{"compound": "GaAlBN3", "space_group": "#8", "system": "at 16 GPa", "method": "r²SCAN+D3(BJ)", "electron band mass [mₑ]": 0.56}